According to r²SCAN+U+rVV10, Al1 Se3 Ti1 in P2₁/m (remark: the magnetic order is undecided) has a net moment of 0.2 μB per atom.
At the r²SCAN level, O4 Tc1 Zn2 in C222₁ shows a net moment of 0.0 μB per atom.
At the r²SCAN+U level, Cr1 O6 Sc2 Zn1 in C2/c shows a net moment of 0.2 μB per atom.
According to r²SCAN+U, Fe1 Mo1 O4 in Cmmm has a net moment of 0.0 μB per atom.
At the r²SCAN level, As1 Cu1 Se1 Th1 in P3m1 shows a net moment of 0.0 μB per atom.
At the r²SCAN+U level, Ga1 Mo1 O5 Zn2 in P3m1 shows a net moment of 0.0 μB per atom.
At the r²SCAN level, YbSiN2 in P21/c shows a net moment of 0.0 μB per atom.
At the r²SCANh level, Cu2MoO5 in I41/a shows a net moment of 0.0 μB per atom.
According to r²SCAN+U+rVV10, Co5 Ni1 O12 in C2/m has a net moment of 0.0 μB per atom.
At the r²SCAN level, Hf1 Na3 O5 Tb1 in Fddd (remark: 4f moments left out) shows a net moment of 0.0 μB per atom.
According to r²SCAN, Ag1 O5 Ru1 Ta1 in Imma has a net moment of 0.0 μB per atom.
According to r²SCAN, Co1 Se4 Ti2 in C2/m has a net moment of 0.0 μB per atom.
At the r²SCAN level, Ga2 Rh1 V1 in Imma shows a net moment of 0.0 μB per atom.
At the r²SCAN level, Ag1 Al1 Sr1 in Pnma shows a net moment of 0.0 μB per atom.
At the r²SCAN+rVV10 level, Co3 Mn1 Se4 in P3̄m1 shows a net moment of 1.1 μB per atom.
At the r²SCAN+U+rVV10 level, Bi2 Co2 O5 in Pnc2 shows a net moment of 0.0 μB per atom.